Calculated properties

GFN1-xTB (tight binding) run on NbWSSe3 in P3m1 (remark: doubtful: it relaxed to a cell whose proportions differ from the given one's by over 8%) finished: volume = 18 Å³/atom
r²SCAN+D3(BJ)-ATM run on Rb2MgI3Cl in Immm (remark: doubtful) finished: hole mass (harmonic mean over directions) = 1.779 m_e
MACE-MPA-0 (machine-learned potential) run on Be2HgS2Se2Zn in Cmm2 finished: bulk modulus = 67 GPa
DFT-LDA run on CrB-type scandium monosilicide in Cmcm, -3% uniaxial deformation along [010] finished: volume = 17 Å³/atom
r²SCAN+D3(BJ) run on Bi3SbSe2Te4 in R3m, -0.75% uniaxial deformation along [1-100] finished: volume = 32 Å³/atom
r²SCAN+rVV10 run on CuO2SSi in Pmc21, 4 GPa (remark: doubtful: the k-mesh, or the interpolation on it, may be too coarse) finished: magnetic moment = 0.1 μB/atom
DFT (PBEsol) run on GeSi3Sn2 in P3m1 finished: density of states within about 0.2 eV of the Fermi level = 0.028 states/eV per atom, shear modulus (Hill average) = 40.92 GPa, Young's modulus (Hill average) = 101.6 GPa, elastic constant C11 = 124.4 GPa, elastic constant C12 = 38.31 GPa, elastic constant C13 = 32.01 GPa
SevenNet-l3i5 (machine-learned potential) run on MnW3 in Cmmm (remark: doubtful: it relaxed to a cell whose proportions differ from the given one's by over 8%) finished: formation energy = 0.1 eV/atom
rev-vdW-DF2 run on C2Ge2La2PbSiW4 in I4mm finished: volume = 18 Å³/atom
TASK run on Ag2MgSe4Ti in I-4 finished: hole mass (harmonic mean over directions) = 1.016 m_e
DFT (PBEsol) run on Pt8Ag in I4/mmm finished: elastic constant C33 = 337.8 GPa, elastic constant C44 = 94.40 GPa, Poisson's ratio (Hill average) = 0.371, longitudinal speed of sound in a polycrystal = 4.249 km/s, transverse speed of sound in a polycrystal = 1.926 km/s, elastic Debye temperature = 261.2 K
DFT (r2SCAN) run on vanadium in Im-3m finished: density of states within about 0.2 eV of the Fermi level = 1.689 states/eV per atom, mean Fermi velocity = 4.116 10⁵ m/s, Drude plasma energy (mean over directions) = 8.197 eV, resistivity times mean free path, ρλ (mean over directions) = 3.541 10⁻¹⁶ Ω m² [measured: plasma energy 4.92 eV (from infrared Drude fit, optical)]
hybrid DFT (HSE06) run on HfNb2Pt in P42/mmc, fixed TiNb2Pt cell finished: density of states within about 0.2 eV of the Fermi level = 0.440 states/eV per atom
DFT (r2SCAN) run on As2B3Sb in Imm2, biaxially strained by +2.4% in the (010) plane (remark: without LO-TO splitting) finished: highest zone-center phonon = 662 cm-1
hybrid DFT (HSE06) run on Cl2Cs2F4S in I4/m finished: theoretical smallest direct gap = 3.154 eV
DFT-LDA run on Al2BiO8Sb in Cmmm finished: electron effective mass = 0.23 m_e